First-principles data

Q: What does PBEsol + Landauer transport give for the Σ9 (221)[1-10] symmetric tilt grain boundary in bcc W (remark: the same calculation in r2SCAN missed its lab check; may not be converged)?
A: The resistance–area product (RA) is 1.69 fΩ m², the average electron reflection coefficient is 60.8 % and the Landauer G/A is 0.3600 ×10¹⁵ S/m².

Task: estimate the r2SCAN + Landauer transport result for the asymmetric 26.5° grain boundary (7 -12 4)/(-13 -6 2) (Σ19) in fcc Ir (remark: this method missed its lab check).
Answer: resistance–area product (RA) 0.609 fΩ m², R̄ (incident from (7 -12 4) grain) 54.9 %, R̄ (incident from (-13 -6 2) grain) 55.7 % and Landauer G/A 0.9078 ×10¹⁵ S/m²